Computed values

formula & system & method & remark & shortest O-Zr bond distance [Å] & longest O–Zr bond length [Å] & r(O_surf–Si_ads) [Å] \\
\hline
bare, unpassivated (1̄11) surface of the monoclinic polymorph of ZrO₂ & surface O atom (bonded to 2 Zr, and to Si of the adsorbate; level with the adsorbate-free surface's top heavy atom) beside intact adsorbed Si2H6, adsorbate coverage of 0.75 per nm² & r2SCAN+rVV10 & at best metastable, as a reacted form is lower & 2.08 & 2.21 & 1.72 \\